First-principles data

| Compound | System | Functional | Remark | Em for migration 10 Å away from the lowest-energy site [eV] |
|---|---|---|---|---|
| interstitial Cs atom in amorphous hydrogenated silicon carbonitride, a-SiCN:H, containing 39 at.% H | q = +1 e, averaged over the simulation cells | r2SCAN+rVV10 on r2SCAN geometries | not checked against measurements; the glass is a bond-switching model | 1.08 |
| extra Li atom in porous organosilicate glass (SiCOH) with two methyl groups to three Si | q = +1 e, averaged over the simulation cells | PBEsol on r2SCAN geometries | not checked against measurements; the glass is a bond-switching model | 0.69 |
| interstitial Na in amorphous GeO2 | q = +1 e, averaged over the simulation cells | r²SCAN | not checked against measurements; a learned potential made the glass | 0.45 |
| excess Al atom in a SiC:H dielectric with 42% H | q = +1 e, averaged over the simulation cells | DD-PBE0 on r2SCAN geometries | not checked against measurements; the glass is a bond-switching model; a lower path may be missing | 3.12 |
| interstitial In in OH-containing a-SiO2 at one OH group per six Si | q = +1 e, averaged over the simulation cells | r2SCAN+rVV10 on r2SCAN geometries | not checked against measurements; the glass is a bond-switching model | 0.99 |
| an extra Ir atom in amorphous HfSiO4 | charge 0, mean over cells | r²SCAN | not checked against measurements; a learned potential made the glass | 2.23 |
| interstitial Cu in amorphous La2Hf2O7 | q = 0 e, averaged over the simulation cells | DD-PBE0 on r2SCAN geometries | not checked against measurements; a learned potential made the glass; charge or spin leaves the guest in some cells | 1.55 |
| interstitial Cu in amorphous SnO2 | q = +2 e, averaged over the simulation cells | r2SCAN+rVV10 on r2SCAN geometries | not checked against measurements; a learned potential made the glass | 2.61 |